We ran LDA on GaBAsSb (R3m, No. 160) (P = 1 GPa) and found that its DOS near EF (about ±0.2 eV) is 0.348 states/eV per atom and its Fermi-surface average of vF is 9.147 10⁵ m/s.
When Al2NP (P-3m1, No. 164) is calculated with rev-vdW-DF2, the DOS near EF (about ±0.2 eV) is 0.300 states/eV per atom and the Fermi-surface average of vF is 9.685 10⁵ m/s.